DFT results

wurtzite GaN with Gd on 33.3% of the cation sites, (0001) film at -3% biaxial strain, one quasi-random Ga32Gd16N48 cell
functional: r²SCAN+rVV10
mean biaxial stress (tension positive): -6.9 GPa

beta-Ga2O3, Cd_Ga defect, at the Ga site with 6 O neighbors (average distance 2.00 Å), spin moment 2 μB in the +1 charge state and 1 μB in the 0 charge state
functional: r²SCAN + one-dimensional multiphonon theory with HSE06 coupling
remark: the host also self-traps holes; such values missed their lab check badly, and real capture can be far faster
hole capture cross section by direct multiphonon emission at 300 K for the defect in charge state 0: 1.7e-17 cm²

In-Ga-Zn oxide (amorphous, 1:2:1 metal atomic ratio), In atom (bonded to 6 O; 3.04 Å from the defect) at interstitial H (charge +1; as a hydroxyl; nearest metals Ga at 2.3 Å, Ga at 2.6 Å, In at 2.7 Å, Ga at 2.8 Å and In at 3.0 Å)
functional: HSE06 on r²SCAN geometries
remark: such values missed their lab check, which had only other elements; a learned potential made the glass
¹¹⁵In nuclear quadrupole coupling constant (C_Q): -188 MHz

gaseous AlC6H20PSi2 in the saturated vapor over solid Al3(C6H18PSi2)3H6 (C6H18PSi2 has SMILES C[Si](C)(C)[P-][Si](C)(C)C), molecular crystal, space group P63
functional: r²SCAN-D4//rev-vdW-DF2
remark: the same calculation in rev-vdW-DF2 missed its lab check on differences between like compounds; melting and decomposition are ignored; this method overstates metal-organics' vapor pressures, on average over tenfold
mole fraction in the saturated vapor at a total pressure of 1 Torr: 1.8e-06

the aqueous cleavage of the Sn-O bond of Sn(CH3)2(OH)-OSn(OH)2CH3 (a cluster model of a tin-oxo resist) by H3PO4, 3 further explicit waters, etchant at 1 mol/L, a path on which the metal first binds the new group
functional: PBE0-D3(BJ)/SMD//B3LYP-D4
remark: this method missed its lab check; includes the metal's uptake of water; the metal may hold too few waters; forms with a further bridge, which can be much lower, were left out
ΔG of the reactant complex vs. separated reactants (25 °C): -36.5 kJ/mol
Gibbs energy of the first transition state relative to the separated reactants (Sn-O forms and Sn-O breaks, 25 °C): -5.7 kJ/mol
Gibbs free energy of the intermediate (bond intact, new non-water ligand on the metal) relative to the separated reactants at 25 °C: -47.1 kJ/mol
product-complex free energy at 25 °C, referenced to the free reactants: -38.5 kJ/mol

Mn6 cluster adsorbed on clean TaC(100), energetically best mounded or standing shape
functional: r²SCAN+rVV10
minimum intra-cluster Mn-Mn bond length: 2.59 angstrom
distance to the nearest surface C atom: 1.97 angstrom
net Bader charge of the cluster: 1.46 e
m_s of the cluster (Hirshfeld, net): 0.1 μ_B
metal–support adhesion energy of the whole cluster, with the free cluster held in its adsorbed shape (positive if bound): 11.40 eV

the gas-phase ligand exchange WBr5 + Al(CH3)2Cl → WBr4Cl + Al(CH3)2Br
functional: collision-limit rate theory on ωB97M-V//ωB97X-D3(BJ)
remark: not checked against measurements; no saddle was found, and the real rate may be far lower; strong spin-orbit coupling is left out
log10 k_∞ at 100 °C (upper limit, k_∞ in cm³ molecule⁻¹ s⁻¹): -9.9
log10 k_∞ at 200 °C (upper limit, k_∞ in cm³ molecule⁻¹ s⁻¹): -9.8
log10 k_∞ at 300 °C (upper limit, k_∞ in cm³ molecule⁻¹ s⁻¹): -9.8
log10 k_∞ at 400 °C (upper limit, k_∞ in cm³ molecule⁻¹ s⁻¹): -9.8

bare (10-10) face of AlN, Cl atom (bonded to 2 Al of the surface) of reacted Si2Cl6 (split into Cl4Si2 (on Al and N) and 2 × Cl (on Al)), surface coverage 1.08 nm⁻²
functional: HSE06 ΔSCF on r²SCAN+rVV10 geometries
remark: not checked against measurements; other products may be lower
Cl 2p3/2 core-level shift (CLS) from the line of Cl bound to Si in gas-phase Si2Cl6: -2.07 eV